Calculated properties

We ran DFT (PBEsol) on randomly distributed substitutional Si on Fe sites in FeSi2 [P4/mmm] (19% of Fe sites or 6.2 defects per 100 total sites, initial magnetic moments parallel) (remark: a cell changed shape, which a film might not allow) and found that its crystal density is 4.56 g/cc and its volume change relative to the perfect crystal with the same number of lattice sites (uncertainty at least 0.5 percentage points) is 6.1 %.
We ran r²SCAN+rVV10 on tetragonal (P42/nmc) ZrO2 co-doped with 3.12 at.% Si and 3.12 at.% Ce (cation basis) (stress-free, Zr30SiCeO64 SQS supercell, one configuration) and found that its crystal density is 6.065 g/cc and its effective polar vibrational mode frequency is 229 cm-1.
When P42/nmc tetragonal Hf0.25Zr0.75O2, La on 12.5% of cation sites, compensating O vacancies on 3.12% of O sites (stress-free, Zr21Hf7La4O62 SQS supercell, one configuration) is calculated with r²SCAN+rVV10 (remark: the tetragonal cell is distorted, and is tetragonal only on average), the crystal density is 7.056 g/cc and the effective polar vibrational mode frequency is 247 cm-1.
We ran DFT (PBEsol) on randomly distributed substitutional In on Ta sites in Ta [Im-3m] (12.0 for every 100 atomic sites of the perfect crystal) and found that its crystal density is 16.0 g/cc and its volume change relative to the perfect crystal with the same number of lattice sites (uncertainty at least 0.5 percentage points) is 2.3 %.
When tetragonal (P42/nmc) HfO2 with La on 6.25% of the cation sites and V on 6.25% of the cation sites (stress-free, one quasi-random Hf28La2V2O64 cell) is calculated with r²SCAN+rVV10 (remark: the tetragonal cell is distorted, and is tetragonal only on average), the crystal density is 9.843 g/cc.
When randomly distributed Hf vacancies in Hf2Si [I4/mcm] (c = 6.2/100 per lattice site, or 9% relative to Hf sites only) is calculated with DFT (PBEsol) (remark: not fully relaxed), the crystal density is 10.9 g/cc and the volume change relative to the perfect crystal with the same number of lattice sites (uncertainty at least 0.5 percentage points) is -1.3 %.
When solid Zr(C12H24N3)2Cl2 (C12H24N3 has SMILES CC(C)N=C([N-]C(C)C)N1CCCCC1) (hypothetical P-1 molecular crystal with 2 formula units in the primitive cell, packing taken from the Ti analog) is calculated with rev-vdW-DF2, the ρ_calc is 1.345 g/cc.
When Ru50Nb50 with an amorphous structure (melt-quench model) is calculated with DFT (PBEsol) (remark: a learned potential made the glass), the volumetric mass density is 10.1 g/cc.
When solid Zr(C11H23N2)(C5Me5)Cl2 (C11H23N2 has SMILES CCN=C([N-]C(C)(C)C)C(C)(C)C) (type: molecular crystal, space group: P21/c, Z (primitive): 8, model: ordered (actual crystal disordered)) is calculated with rev-vdW-DF2, the ρ_calc is 1.398 g/cc and the unique-axis lattice constant is 18.595 Å.
When polar orthorhombic (Pca21) HfO2 with La on 3.12% of the cation sites and H on 1.56% of the anion sites (stress-free, one quasi-random Hf31LaO63H cell) is calculated with r²SCAN+rVV10, the crystal density is 10.378 g/cc and the effective polar vibrational mode frequency is 311 cm-1.
When Ru45W30N25 with an amorphous structure (melt-quench model) is calculated with DFT (PBEsol) (remark: a learned potential made the glass), the volumetric mass density is 13.6 g/cc.
We ran rev-vdW-DF2 on solid Ta(C5H15N2Si)2(NHtBu)(NtBu) (C5H15N2Si has SMILES CN(C)[N-][Si](C)(C)C) (hypothetical molecular solid isotypic with the niobium analogue, ordered approximant of a disordered crystal, P21/c, Z(primitive) = 4) and found that its ρ_calc is 1.418 g/cc and its unique-axis lattice constant is 29.853 Å.